Calculated properties

HfCr3N4 (Cmmm) by GGA-PBEsol → theoretical density 8.668 g cm⁻³, mean distance to the closest neighbouring atom 2.071 Å, lattice parameter a 5.883 Å, b-axis length 8.410 Å, c-axis lattice parameter 3.024 Å, Cr-site bond length averaged over the 6 nearest neighbours 2.087 Å
AlAs₂Ga (P3m1, No. 156) by GGA-PBE → theoretical density 4.327 g cm⁻³, mean distance to the closest neighbouring atom 2.483 Å, lattice parameter a 4.049 Å, c-axis lattice parameter 13.32 Å, As-site bond length averaged over the 4 nearest neighbours 2.486 Å
cubic silicon nitride by GGA-PBEsol → theoretical density 4.009 g cm⁻³, mean distance to the closest neighbouring atom 1.807 Å, lattice parameter a 7.746 Å, d_min(Si–any atom) 1.777 Å; vs observed: density 4 g/cm³ (γ), a = 7.738 Å (γ, spinel)
Ge₃O₈Si (R3̄, No. 148) by GGA-PBEsol → theoretical density 6.190 g cm⁻³, mean distance to the closest neighbouring atom 1.848 Å, lattice parameter a 6.523 Å, c-axis lattice parameter 8.167 Å, Ge-site bond length averaged over the 6 nearest neighbours 1.927 Å
InMg₄Y (F4̄3m, No. 216) by DFT-LDA → theoretical density 3.579 g cm⁻³, mean distance to the closest neighbouring atom 3.075 Å, lattice parameter a 8.235 Å, Mg-site bond length averaged over the 6 nearest neighbours 2.912 Å
GdB3C3 (R3m) by GGA-PBEsol → theoretical density 5.495 g cm⁻³, mean distance to the closest neighbouring atom 1.664 Å, lattice parameter a 7.394 Å, c-axis lattice parameter 4.322 Å, Gd-site bond length averaged over the 6 nearest neighbours 2.502 Å
LaOI (P4/nmm) by GGA-PBEsol → theoretical density 6.019 g cm⁻³, mean distance to the closest neighbouring atom 2.731 Å, lattice parameter a 4.113 Å, c-axis lattice parameter 9.192 Å, I-site bond length averaged over the 13 nearest neighbours 3.779 Å; vs observed: a = 4.144, c = 9.126 Å (PbFCl type)
cesium bismuthide (P6₃/mmc, No. 194) by r²SCAN → theoretical density 4.592 g cm⁻³, mean distance to the closest neighbouring atom 3.960 Å, lattice parameter a 8.838 Å, c-axis lattice parameter 6.497 Å, Bi-site bond length averaged over the 6 nearest neighbours 3.971 Å; vs observed: Cs3Bi (phase not stated): density 5 g/cm³ (X-ray density)